With r2SCAN+SOC, we obtain for AgCuAl₂ (P3m1) (remark: doubtful) a N(E) within ~0.2 eV of E_F of 0.249 states/eV per atom.

Calculations on Ti₃AlB (Pm3̄m) with GGA-PBE yield a N(E) within ~0.2 eV of E_F of 0.612 states/eV per atom.